Calculated properties

## amorphous Ga2O3, O atom (bonded to 3 Ga at 1.87 to 2.15 Å), defect-free, quenched sample 2
r2SCAN with semicore states results
remark: such values missed their lab check; a learned potential made the glass
quadrupole coupling C_Q of ¹⁷O: 5.02 MHz

## amorphous InGaZnO4 (cooled at 270 K/ps), O atom (bonded to 1 In, 1 Ga and 1 Zn; 3.29 Å from the defect) at interstitial H (charge +1; as a hydroxyl; nearest metals Ga at 2.6 Å, Zn at 2.7 Å, In at 2.7 Å, In at 3.0 Å and In at 3.0 Å)
HSE06 on r2SCAN geometries results
remark: such values missed their lab check; a learned potential made the glass; includes a lasting rearrangement of the glass
quadrupole coupling C_Q of ¹⁷O: 3.56 MHz